Calculated properties

the CdI2-type PdTe₂(101̄0) surface (film thickness 14.0 Å) was studied in DFT (PBEsol), where its near-Fermi-level density of states (DOS, window half-width ≈ 0.2 eV) equals 0.390 states/eV per atom.